Simulation summary

The etch step (*O)SiCl3 + HCl(g) + H2O(g) → *OH + H2O(g) + SiCl4(g) (HCl breaking the last Si-O back bond, with H2O as the proton's relay; once the site has reacted with 2 HCl) on OH-terminated SiO2(101) (α-cristobalite, single silanols, 4.9 OH nm⁻²) (supercell cross-section 1.63 nm²) was studied in r2SCAN+rVV10, where its zero-point correction to the reaction energy (from the separated reactants to the separated products) equals 0.11 eV.
The etch step (*Si)2(*SiCl)SiCl + Cl(g) → Si-Cl-Si, with the radical bridging the two atoms whose bond has parted (Cl• breaking the Si-Si dimer bond; doped with P; P in place of a subsurface Si, two bonds from the site) on (2×1) Si(100) with Cl on every dimer atom, one each (1.18 nm^2 surface supercell) was studied in r2SCAN+rVV10 (remark: a structure isn't fully relaxed; without the halogen atom's spin-orbit coupling), where its zero-point correction to the reaction energy (from the separated reactants to the product) equals 0.04 eV.
The ligand transfer F* + B(OCH3)3 → OCH3* + BF(OCH3)2, which hands OCH3 to a top Hf atom (originally bonded to 5 F and 3 O) on fluorinated monoclinic HfO2(-111), with 18.3 F per nm² (1.31 nm² cell) was studied in r2SCAN+rVV10 (remark: other bonds change too; the product has a lower form; the starting site has a lower form; the surface is metastable, as it has a lower form), where its zero-point correction to the reaction energy (from the separated reactants to the separated products) equals -0.01 eV.
Within r2SCAN+rVV10, the etch step (*C)SiF3 + HF(g) → *CH + SiF4(g) (HF breaking the last Si-C back bond; once the site has reacted with 2 HF) on 4H-SiC(0001) with a single hydrogen atom chemisorbed on each first-layer Si atom (supercell cross-section 0.98 nm²) (remark: may include the relief of strain in an etched pit; on the hexagonally stacked one of this polytype's two terraces; other bonds change too) is found to have a zero-point correction to the reaction energy (from the separated reactants to the separated products) of 0.08 eV.
The reaction TiCl3* → TiCl2* + Cl* (further dissociation; following TiCl4 → TiCl3* + Cl*; the grafted Ti is bonded to four W of the surface) on clean tungsten (110) surface (periodic surface cell, 1.13 nm²) was studied in r2SCAN+rVV10 (remark: the starting surface has a lower form), where its zero-point correction to the reaction energy equals 0.01 eV.
Within r2SCAN+rVV10, the etch step (*N)3SiF + HF(g) + NH3(g) → (*N)2SiF2 + *NH + NH3(g) (HF breaking the Si-N back bond, with NH3 as the proton's relay) on amorphous Si3N4 with 4.3 F and 4.3 NH per nm² (at the Si that starts bonded to F at 1.58, N at 1.73, N at 1.77 and N at 1.80 Å, whose 1.80 Å bond breaks, 1.16 nm² cell) (remark: its edge-sharing tetrahedra may be unusually reactive; one patch of a glass that a learned potential made; one site of one small amorphous model; the surface is metastable, as it has a lower form) is found to have a zero-point correction to the reaction energy (from the separated reactants to the separated products) of 0.13 eV.
The etch step *TiCl3 + *Cl → TiCl4(g) (the Ti is an adatom, and takes Cl from the terrace) on (0001) surface of titanium carrying 3.4 Cl per nm² on the terrace (1.19 nm^2 surface supercell) was studied in r2SCAN+rVV10 (remark: r2SCAN+rVV10's magnetism here may be an artefact), where its zero-point correction to the reaction energy (to the separated products) equals 0.01 eV.
The etch step (*Br)(*SH)2ZnBr → the surface without it + ZnBr2(g) (ZnBr2 leaving; once the site has reacted with 2 HBr) on bare zinc-blende ZnS(110) (1.22 nm² cell) was studied in r2SCAN+rVV10, where its zero-point correction to the reaction energy (to the separated products) equals -0.03 eV.
The reaction C2H5* → H* + C2H4(g) (β-hydride elimination; the group's β H atom goes to a surface As atom that is bonded to its site) at two atoms of one trimer (As-C2H5 and bare As) on otherwise clean InAs(111)B-2×2 (1.92 nm² cell) was studied in r2SCAN+rVV10 (remark: other bonds change too; the surface rearranged as it relaxed), where its zero-point correction to the reaction energy (to the separated products) equals -0.18 eV.
Within r2SCAN+rVV10, the reaction OH* + aniline → NHPh* + H2O (surface group's replacement) on amorphous InGaZnO4 with a surface OH density of 6.9 nm⁻² (slab area 1.16 nm² per cell) (remark: one patch of a glass that a learned potential made; other bonds change too) is found to have a zero-point correction to the reaction energy (from the separated reactants to the separated products) of -0.05 eV.
Within r2SCAN+rVV10, the reaction MoCl4* → MoCl3* + Cl* (further dissociation; following MoCl5 → MoCl4* + Cl*; the grafted Mo is bonded to four Ir of the surface) on bare Ir(111) (1.02 nm² cell) is found to have a zero-point correction to the reaction energy of -0.01 eV.
Within r2SCAN+rVV10, the reaction Na-O + HF → Na-F + H-O of one molecule with one Na-O bond in amorphous phase of Na2Si2O5 (at one 2.55 Å bond chosen for a low-lying TS, where the attacked Na has 5 O neighbors and the leaving O has 1 Si and 3 Na, at 84°, 89° and 161° to the bond) (remark: a learned potential made the glass; other bonds change too; the molecule falls apart with no barrier; the attacked bond doesn't fully break) is found to have a zero-point correction to the reaction energy (from the free gas and the empty glass) of 0.09 eV.
The etch step *RuF4 + *F → RuF5(g) (the Ru is an adatom, and takes F from the terrace) on RuAl(110) with 9.0 F per nm² on its terrace (1.00 nm^2 surface supercell) was studied in r2SCAN+rVV10 (remark: other bonds change too; r2SCAN+rVV10's magnetism here may be an artefact; the initial surface has a lower form; the open-shell product is less sure), where its zero-point correction to the reaction energy (to the separated products) equals -0.04 eV.
Within r2SCAN+rVV10, the ligand transfer F* + Ga(CH3)3 → CH3* + GaF(CH3)2, which hands CH3 to a top In atom (originally bonded to 6 F) on InF3 surface with (01-12) orientation (1.17 nm^2 surface supercell) is found to have a zero-point correction to the reaction energy (from the separated reactants to the separated products) of -0.01 eV.
The etch step *ZnF2 + *O + HF(g) + H2O(g) → *ZnF2-F + *O-H + H2O(g), where F is shared with Zn and Zn (HF splitting its H-F bond over ZnF2 and O, with H2O as the proton's relay) on fluorinated wurtzite ZnO(0001), with 5.6 bridging F per nm² (1.08 nm² cell) was studied in r2SCAN+rVV10 (remark: other bonds change too; the polar slab has an unscreened field; the product isn't quite the equation's), where its zero-point correction to the reaction energy (from the separated reactants to the separated products) equals 0.11 eV.
Within r2SCAN+rVV10, the reaction Hf-O + HBr → Hf-Br + H-O of one molecule with one Hf-O bond in amorphous phase of Hf2Si2O5N2 (at one 2.05 Å bond picked for a low transition state, with the attacked Hf bonded to 4 O and 1 N, and the leaving O to 1 Si and 1 Hf at an angle of 139° to the bond) (remark: a learned potential made the glass; other bonds change too; the molecule splits at another bond first; the attacked bond doesn't fully break) is found to have a zero-point correction to the reaction energy (from the free gas and the empty glass) of 0.15 eV.
Within r2SCAN+rVV10, the ligand transfer Cl* + Al(CH3)3 → CH3* + AlCl(CH3)2, which hands CH3 to a top Cu atom (originally bonded to 3 Cl) on CuCl surface with (110) orientation (1.60 nm^2 surface supercell) (remark: the product has a lower form; the whole slab distorted, so it may not be the real surface) is found to have a zero-point correction to the reaction energy (from the separated reactants to the separated products) of 0.03 eV.
Within r2SCAN+rVV10, the reaction Si-Si + NH3 → Si-NH2 + H-Si of one molecule with one Si-Si bond in amorphous hydrogenated silicon-rich nitride (SiN:H) with 13 atomic percent hydrogen (simulation cell Si52N56H16) (one 2.37-Å bond chosen because its product lies low, the Si under attack bonded to 3 N and 1 Si, the departing Si to 3 N and 1 Si at 98°, 98° and 117° to that bond) (remark: the glass is a bond-switching model) is found to have a zero-point correction to the reaction energy (from the free gas and the empty glass) of 0.04 eV.
The reaction Sb (adatom) + Si (top layer) → Sb (top layer) + Si (adatom) (an adatom's exchange into the top layer) on clean Si(001)-2×1, strained by +1.5% in its plane (2.44 nm² cell) was studied in r2SCAN+rVV10 (remark: a bare dimer is flat rather than buckled in some state; on this stretched face a flat dimer may be lower), where its zero-point correction to the reaction energy equals -0.01 eV.
Within r2SCAN+rVV10, the etch step F(g) → F (on the site's own Ge), with the surface's Ge-Ge parted (the first reaction of F• near the Ge-Ge back bond of (*Ge)(*GeF)GeF2; once the site has reacted with 1 F2) on Ge(110) with one F on each top Ge atom (1.36 nm^2 surface supercell) is found to have a zero-point correction to the reaction energy (from the separated reactants to the product) of 0.06 eV.
The reaction Sn-O + HCl → Sn-Cl + H-O of one molecule with one Sn-O bond in amorphous phase of SnO2 (for one representative 2.05 Å Sn–O bond, attacked Sn coordinated by 6 O, leaving O by 3 Sn, at 102° and 130° to the breaking bond) was studied in r2SCAN+rVV10 (remark: a learned potential made the glass; other bonds change too; the molecule falls apart with no barrier; includes a lasting rearrangement of the glass), where its zero-point correction to the reaction energy (from the free gas and the empty glass) equals 0.17 eV.